{"compound": "C22H24Er2O16", "space_group": "P-1", "method": "r2SCAN+rVV10", "remark": "4f levels left out", "computed band gap energy Eg of the free-standing monolayer [eV]": 3.95}
{"compound": "GeSbSe", "space_group": "C2/m", "method": "hybrid DFT (HSE06)", "computed band gap energy Eg of the free-standing monolayer [eV]": 0.84}
{"compound": "NbTe2", "space_group": "P6_3/mmc", "system": "layer: kind 1 of 2", "method": "r2SCAN+rVV10", "computed band gap energy Eg of the free-standing monolayer [eV]": 0.00}
{"compound": "ZrGeTe3Se", "space_group": "Cmc21", "method": "hybrid DFT (HSE06)", "computed band gap energy Eg of the free-standing monolayer [eV]": 1.33}
{"compound": "PTeS3", "space_group": "P21/c", "method": "r2SCAN+rVV10", "computed band gap energy Eg of the free-standing monolayer [eV]": 1.59, "computed Eg,dir (monolayer) [eV]": 1.64, "computed energy gap of an isolated layer including spin–orbit effects [eV]": 1.60}
{"compound": "Ca2(O2)Cl2", "space_group": "C2/m", "method": "r2SCAN+rVV10", "computed band gap energy Eg of the free-standing monolayer [eV]": 3.48, "computed Eg,dir (monolayer) [eV]": 3.77}
{"compound": "C7H5N4Tl", "space_group": "C2/c", "method": "hybrid DFT (HSE06)", "computed band gap energy Eg of the free-standing monolayer [eV]": 4.16}
{"compound": "C16H12CoN8", "space_group": "P-1", "method": "r2SCAN+rVV10", "computed band gap energy Eg of the free-standing monolayer [eV]": 1.54, "computed Eg,dir (monolayer) [eV]": 1.55}
{"compound": "Sc2Se5O13", "space_group": "P-1", "method": "hybrid DFT (HSE06)", "computed band gap energy Eg of the free-standing monolayer [eV]": 4.63}
{"compound": "ScCl3", "space_group": "R-3", "method": "hybrid DFT (HSE06)", "computed band gap energy Eg of the free-standing monolayer [eV]": 5.41}
{"compound": "PdTeO3", "space_group": "C2/m", "method": "hybrid DFT (HSE06)", "computed band gap energy Eg of the free-standing monolayer [eV]": 1.45}
{"compound": "PtAg2F6", "space_group": "R-3", "method": "hybrid DFT (HSE06)", "computed band gap energy Eg of the free-standing monolayer [eV]": 4.32}
{"compound": "Bi2Te3", "space_group": "P-3m1", "method": "hybrid DFT (HSE06)", "computed band gap energy Eg of the free-standing monolayer [eV]": 1.46}
{"compound": "C13H10CuN2O4", "space_group": "P2_1", "method": "hybrid DFT (HSE06)", "computed band gap energy Eg of the free-standing monolayer [eV]": 3.76}
{"compound": "PbCd3Cl8", "space_group": "R-3m", "method": "hybrid DFT (HSE06)", "computed band gap energy Eg of the free-standing monolayer [eV]": 4.43}
{"compound": "W2ZrO8", "space_group": "P-3m1", "method": "hybrid DFT (HSE06)", "computed band gap energy Eg of the free-standing monolayer [eV]": 5.16}
{"compound": "NbTl2RbO4", "space_group": "Pmn2_1", "method": "hybrid DFT (HSE06)", "computed band gap energy Eg of the free-standing monolayer [eV]": 4.15}
{"compound": "SrB2F8", "space_group": "P-3m1", "method": "hybrid DFT (HSE06)", "computed band gap energy Eg of the free-standing monolayer [eV]": 9.71}
{"compound": "InSb3S6", "space_group": "Cmc2_1", "method": "hybrid DFT (HSE06)", "computed band gap energy Eg of the free-standing monolayer [eV]": 2.30}
{"compound": "C14H12F2MgO6", "space_group": "P2_1/c", "method": "hybrid DFT (HSE06)", "computed band gap energy Eg of the free-standing monolayer [eV]": 4.74}
{"compound": "InN2H5F2", "space_group": "P2_1/c", "method": "r2SCAN+rVV10", "computed band gap energy Eg of the free-standing monolayer [eV]": 4.54}
{"compound": "Na2RuO6H6", "space_group": "P-3", "method": "hybrid DFT (HSE06)", "computed band gap energy Eg of the free-standing monolayer [eV]": 2.75}
{"compound": "RhSeF", "space_group": "C2/m", "method": "hybrid DFT (HSE06)", "computed band gap energy Eg of the free-standing monolayer [eV]": 2.42}
{"compound": "AgNbO(SeO3)2", "space_group": "Cmcm", "method": "hybrid DFT (HSE06)", "computed band gap energy Eg of the free-standing monolayer [eV]": 3.01}
{"compound": "PaHCl", "space_group": "R-3m", "method": "r2SCAN+rVV10", "computed band gap energy Eg of the free-standing monolayer [eV]": 0.00}
{"compound": "InP2S6", "space_group": "R3", "method": "r2SCAN+rVV10", "computed band gap energy Eg of the free-standing monolayer [eV]": 0.00}
{"compound": "Hf(SO4)2·4H2O", "space_group": "Fddd", "method": "hybrid DFT (HSE06)", "computed band gap energy Eg of the free-standing monolayer [eV]": 6.43}
{"compound": "EuSr2I6", "space_group": "C2/m", "method": "hybrid DFT (HSE06)", "computed band gap energy Eg of the free-standing monolayer [eV]": 3.51}
{"compound": "PaLiBr4", "space_group": "C2/m", "method": "hybrid DFT (HSE06)", "computed band gap energy Eg of the free-standing monolayer [eV]": 0.92}
{"compound": "C3H5AgOS2", "space_group": "P2_1/c", "method": "hybrid DFT (HSE06)", "computed band gap energy Eg of the free-standing monolayer [eV]": 2.75}
{"compound": "MgV8O20", "space_group": "Pm", "method": "hybrid DFT (HSE06)", "computed band gap energy Eg of the free-standing monolayer [eV]": 1.34}
{"compound": "AlPoI", "space_group": "P2_1/c", "method": "hybrid DFT (HSE06)", "computed band gap energy Eg of the free-standing monolayer [eV]": 3.26}